Computed values

With r²SCAN+rVV10//rev-vdW-DF2, we obtain for the sublimation Ga2(C3H7S)6(s) → Ga2(C3H7S)6(g) (C3H7S has SMILES CC(C)[S-]) (molecular crystal, space group P-1, 1 formula unit per primitive cell, hypothetical packing copied from the Al analogue, an ordered model of a disordered crystal) (remark: the same calculation in rev-vdW-DF2 missed its lab check on differences between like compounds) a static sublimation energy (no vibrations) of 162.7 kJ/mol and a sublimation enthalpy at 298 K (estimated as the static energy minus 2RT) of 157.7 kJ/mol.